First-principles data

formula; system; functional; remark; result
scission of surface-bound RuCl₂(CO)₃ into surface-bound RuCl₂(CO)₂ and CO on Ru(0001); -; r2SCAN+rVV10//rev-vdW-DF2; "the same calculation in rev-vdW-DF2 missed its lab check; it probably has a faster way to split; further bonds break past the saddle"; "activation energy from the adsorbed reactant 0.15 eV; transition-state energy referenced to the vapor-phase reactant -5.22 eV"
scission of surface-bound CH₃NH₂ into surface-bound CH₃ and NH₂ on the Al/Co termination of CoAl(110); -; rev-vdW-DF2; this method missed its lab check; "activation energy from the adsorbed reactant 2.01 eV; transition-state energy referenced to the vapor-phase reactant 0.90 eV"
reaction SiCl₂F* → SiClF* + Cl* on Ru/Si-terminated CsCl-type RuSi(110); -; rev-vdW-DF2; "this method missed its lab check; the saddle is mainly another motion than the bond's breaking"; activation energy from the adsorbed reactant 0.87 eV
Ta(NH)F* → Ta(NH)* + F* on the N-terminated ε-TaN(101̄1) surface; -; rev-vdW-DF2; this method missed its lab check; activation energy from the adsorbed reactant 1.01 eV
dissociation of adsorbed AlBrI₃ into adsorbed AlBrI₂ and an adsorbed I atom on Al-terminated γ-TiAl(110); -; rev-vdW-DF2; this method missed its lab check; activation energy from the adsorbed reactant 0.05 eV
reaction Al(iPr-amd)I2* → AlI2* + iPr-amd* on Al-terminated θ-CuAl2(001); iPr-amd: N,N'-diisopropylacetamidinate; RPBE//rev-vdW-DF2; "the saddle has no imaginary mode on a rigid slab; the surface itself rearranges; further bonds break past the saddle; the reactant is unbound in this method, so this means little"; activation energy from the adsorbed reactant 1.09 eV
reaction ring-C6* → chain-C6* on Si-terminated PtSi(011) (axes b < a < c); chain-C6: a chain of bare carbon atoms, ring-C6: a ring of bare carbon atoms; r2SCAN+rVV10//rev-vdW-DF2; "the same calculation in rev-vdW-DF2 missed its lab check; the surface itself rearranges"; activation energy from the adsorbed reactant 0.34 eV
SiH₂OC(CH₃)(CHC(CH₃)(O))* → acac* + SiH₂* on Rh(211); acac: acetylacetonate; optB88-vdW//rev-vdW-DF2; "the same calculation in rev-vdW-DF2 missed its lab check; the barrier may be too low, as DFT didn't follow the whole path"; activation energy from the adsorbed reactant 0.75 eV
reaction cyclo[CH2CH2CHCHCH]* → CpH* + H* on Si-terminated IrSi(011) (axes b < a < c); -; r2SCAN+rVV10//rev-vdW-DF2; the same calculation in rev-vdW-DF2 missed its lab check; activation energy from the adsorbed reactant 1.11 eV
scission of surface-bound CH₃NH₂ into surface-bound CH₃ and NH₂ on Mo(111); -; optB88-vdW//rev-vdW-DF2; the same calculation in rev-vdW-DF2 missed its lab check; "activation energy from the adsorbed reactant 1.55 eV; transition-state energy referenced to the vapor-phase reactant 0.27 eV"
the reaction Rh(C2H4)2(Cp)* → Rh(C2H4)(Cp)* + C2H4* on Si-terminated MnP-type RhSi(011) (axes b < a < c); -; rev-vdW-DF2; this method missed its lab check; "activation energy from the adsorbed reactant 0.57 eV; transition-state energy referenced to the vapor-phase reactant -0.39 eV"
CH₃NCH(ads) → CH₃N(ads) + CH(ads) on HfSi(210) (Si termination, cell axes b < c < a); -; r2SCAN+rVV10//rev-vdW-DF2; the same calculation in rev-vdW-DF2 missed its lab check; activation energy from the adsorbed reactant 1.03 eV
loss of one H atom from adsorbed SiH₂F to the surface, forming SiHF* and H*, on Si-terminated TiSi₂ (C54) (111); -; optB88-vdW//rev-vdW-DF2; the same calculation in rev-vdW-DF2 missed its lab check; activation energy from the adsorbed reactant 0.28 eV
SiH₂OC(CH₃)(CHC(CH₃)(O))* → SiHOC(CH₃)(CHC(CH₃)(O))* + H* on Co(0001); -; RPBE//rev-vdW-DF2; the barrier may be far too high, as the path may not begin at the reactant's lowest pose; activation energy from the adsorbed reactant 0.21 eV
reaction Si(CH3)(N(C(CH3)(NCH3))(CH3))* → SiN(C(CH3)(NCH3))(CH3)* + CH3* on Cu(111); -; RPBE//rev-vdW-DF2; -; activation energy from the adsorbed reactant 1.29 eV
reaction Ti(N(CH3)2)3(Cp)* → Ti(cyclo[CCHCHCHCH])(N(CH3)2)3* + H* on Al-terminated Al3Ti(110); -; rev-vdW-DF2; this method missed its lab check; "activation energy from the adsorbed reactant 1.06 eV; transition-state energy referenced to the vapor-phase reactant -0.05 eV"
the reaction Ti(NH2)I* → Ti(NH2)* + I* on N/Ti-terminated TiN(100); -; RPBE//rev-vdW-DF2; the top lies below the separated reactants or products; activation energy from the adsorbed reactant 1.31 eV
reaction Ni(dmap)* → Ni(CH3N(CH2)CH2CH(CH3)O)* + H* on Ni(111); dmap: 1-dimethylamino-2-propoxide; rev-vdW-DF2; this method missed its lab check; activation energy from the adsorbed reactant 1.22 eV
the reaction SiF(CH3)2* → SiFCH3* + CH3* on W(110); -; optB88-vdW//rev-vdW-DF2; the same calculation in rev-vdW-DF2 missed its lab check; activation energy from the adsorbed reactant 0.59 eV
loss of one H atom from adsorbed CH₂OH to the Ir(111) surface, leaving HCHO* and H*; -; optB88-vdW//rev-vdW-DF2; the same calculation in rev-vdW-DF2 missed its lab check; activation energy from the adsorbed reactant 0.73 eV
CH₂NH₂* → CH₂NH* + H* on Al/Ir-terminated IrAl(110); -; RPBE//rev-vdW-DF2; -; activation energy from the adsorbed reactant 1.07 eV
surface reaction I2(ads) → 2 I(ads) on Si-terminated WSi₂(112) (tetragonal phase); -; optB88-vdW//rev-vdW-DF2; "the same calculation in rev-vdW-DF2 missed its lab check; the saddle is mainly another motion than the bond's breaking"; "activation energy from the adsorbed reactant 0.02 eV; transition-state energy referenced to the vapor-phase reactant -1.25 eV"
CCNH₂* → CCNH* + H* on Ni/Si-terminated NiSi(111); -; rev-vdW-DF2; this method missed its lab check; activation energy from the adsorbed reactant 1.05 eV
AlCl₃F* → AlCl₃* + F* on the Al-terminated RuAl(100) surface; -; optB88-vdW//rev-vdW-DF2; the same calculation in rev-vdW-DF2 missed its lab check; activation energy from the adsorbed reactant 0.65 eV
Al–N(CH₃)₂ bond cleavage in Al(N(CH₃)₂)(Cp)* to give Al(Cp)* and N(CH₃)₂* on the Al/Sc-terminated (111) surface of Al₃Sc; -; optB88-vdW//rev-vdW-DF2; the same calculation in rev-vdW-DF2 missed its lab check; activation energy from the adsorbed reactant 0.73 eV
splitting of surface-bound MoF into adsorbed molybdenum and fluorine atoms on Si-terminated Mo₅Si₃(110); -; optB88-vdW//rev-vdW-DF2; the same calculation in rev-vdW-DF2 missed its lab check; activation energy from the adsorbed reactant 1.41 eV
surface reaction CH₄(a) → CH₃(a) + H(a) on the Si termination of TiSi(210) (unit cell axes b < c < a); -; optB88-vdW//rev-vdW-DF2; the same calculation in rev-vdW-DF2 missed its lab check; "activation energy from the adsorbed reactant 1.18 eV; transition-state energy referenced to the vapor-phase reactant 0.91 eV"
Ta(CH₃)* → Ta(CH₂)* + H* on the Al-terminated Al₃Ta(110) surface; -; RPBE//rev-vdW-DF2; the barrier may be too low, as DFT didn't follow the whole path; activation energy from the adsorbed reactant 0.80 eV
Mo(PF₃)₂* dissociation to Mo(PF₃)* + PF₃* on Mo₃Si(110)-Si; -; r2SCAN+rVV10//rev-vdW-DF2; the same calculation in rev-vdW-DF2 missed its lab check; activation energy from the adsorbed reactant 1.36 eV
the reaction AlH(CH3)2* → Al(CH3)2* + H* on Al/Rh-terminated RhAl(110); -; rev-vdW-DF2; "this method missed its lab check; a bond is so stretched that an adsorbate may be little more than its pieces"; activation energy from the adsorbed reactant 0.05 eV
CH₂NH* → CHNH* + H* on the Si-terminated NbSi₂(101̄2) surface; -; optB88-vdW//rev-vdW-DF2; the same calculation in rev-vdW-DF2 missed its lab check; "activation energy from the adsorbed reactant 0.70 eV; transition-state energy referenced to the vapor-phase reactant -1.17 eV"
the reaction Co(CO)* → Co* + CO* on Si-terminated CoSi2(111) precovered with 16.1 Si per nm²; 1.12 nm² cell; RPBE//rev-vdW-DF2; "the saddle has no imaginary mode on a rigid slab; the top lies below the separated reactants or products"; "activation energy from the adsorbed reactant 1.86 eV; E_TS − E(separately adsorbed products) -0.01 eV; change in transition-state energy from the clean surface, with both energies relative to the gas 0.85 eV"